Simulation summary

Within VASP (PBEsol), GaN with Mg impurities at 10^15.5 cm⁻³, grown at 1150 °C under conditions corresponding to 1 on a scale from anion-poor (0) to anion-rich (1) is found to have an acceptor depth of 0.218 eV.
Within VASP (PBEsol with hybrid band edges), a crystal of CuScO2 with magnesium doping of 10^19.98 per cm³, thermally annealed at 350 °C following 350 °C growth at anion share 1 and copper share 1 under hydrogen at 10^−0.5 bar (remark: hydrogen from H2 or its compound with the anion, whichever gives it the lower chemical potential) is found to have an acceptor depth of 0.256 eV.
Cu2O with Li impurities at 10^15 cm⁻³, grown at 650 °C under conditions corresponding to 0 on a scale from anion-poor (0) to anion-rich (1) was studied in VASP (PBEsol with hybrid band edges), where its acceptor depth equals 0.145 eV.
AlN doped to 10^16 cm⁻³ with magnesium, grown at 900 °C in 10^0 bar of hydrogen with the anion chemical potential a fraction 1 of the way from the anion-poor to the anion-rich limit, and subsequently annealed at 850 °C was studied in VASP (PBEsol) (remark: hydrogen from H2 or its compound with the anion, whichever gives it the lower chemical potential), where its acceptor depth equals 0.253 eV.
Within VASP (PBEsol with hybrid band edges), GeO2 doped to 10^15 cm⁻³ with indium, grown at 1050 °C in 10^0 bar of hydrogen with the anion chemical potential a fraction 1 of the way from the anion-poor to the anion-rich limit, and subsequently annealed at 750 °C (remark: hydrogen from H2 or its compound with the anion, whichever gives it the lower chemical potential) is found to have an acceptor depth of 0.112 eV.
CuGaSe2, doped with 10^20.7 cm⁻³ Zn, grown at 950 °C with anion share 0.9 and copper share 1 and 10^0 bar of hydrogen, annealed at 400 °C was studied in HSE (33% exact exchange), where its acceptor depth equals 0.0408 eV.
Within HSE (33% exact exchange) with PBEsol spin-orbit shift, ZnTe co-doped with 10^17.5 cm⁻³ P and 10^17.5 cm⁻³ S and grown at 500 °C with an anion share of 0.5 is found to have an acceptor depth of 0.0447 eV.
a 4H-SiC crystal grown in hydrogen (10^−1 bar, 2100 °C, anion share 1) with Al incorporated at 10^19.1 cm⁻³ and then heat-treated at 1200 °C was studied in HSE06 with charged-cell correction (remark: hydrogen from H2 or its compound with the anion, whichever gives it the lower chemical potential), where its acceptor depth equals 0.213 eV.
ZnTe with As impurities at 10^19.35 cm⁻³, grown at 1000 °C under conditions corresponding to 0.35 on a scale from anion-poor (0) to anion-rich (1) was studied in HSE (33% exchange) with PBEsol spin-orbit shift, where its acceptor depth equals 0.0481 eV.
Within HSE (33% exact exchange) with charged-cell correction, ZnO doped to 10^15.3 cm⁻³ with lithium, grown at 950 °C in 10^0 bar of hydrogen with the anion chemical potential a fraction 1 of the way from the anion-poor to the anion-rich limit, and subsequently annealed at 950 °C (remark: hydrogen from H2 or its compound with the anion, whichever gives it the lower chemical potential) is found to have an acceptor depth of 0.499 eV.
AlN co-doped with 10^16.5 cm⁻³ Mg and 10^19 cm⁻³ In and grown at 1000 °C with an anion share of 1 was studied in VASP (PBEsol with hybrid band edges), where its acceptor depth equals 1.22 eV.
SnSe, doped with 10^19.9 cm⁻³ Na, grown at 700 °C with anion share 1 and 10^−3 bar of hydrogen was studied in HSE (33% exact exchange), where its acceptor depth equals 0.00300 eV.
BP doped to 10^18 cm⁻³ with beryllium, grown at 1100 °C in 10^−3 bar of hydrogen with the anion chemical potential a fraction 0.35 of the way from the anion-poor to the anion-rich limit, and subsequently annealed at 575 °C was studied in HSE (25% exact exchange, 33% in cubic BN), where its acceptor depth equals 0.0820 eV.
Within HSE (25% exact exchange in Si, 33% in Ge), Ga-doped Si (10^19.8 cm⁻³) grown at 1100 °C is found to have an acceptor depth of 0.0513 eV.
Within VASP (PBEsol), Mg-doped (10^16.2 cm⁻³) AlN alloyed with 6% GaN and grown at 1200 °C with an anion share of 1 is found to have an acceptor depth of 0.250 eV.
GaAs doped to 10^20.7 cm⁻³ with beryllium, grown at 1000 °C in 10^−1 bar of hydrogen with the anion chemical potential a fraction 0.65 of the way from the anion-poor to the anion-rich limit, and subsequently annealed at 550 °C was studied in HSE (33% exact exchange) with charged-cell correction, where its acceptor depth equals 0.0205 eV.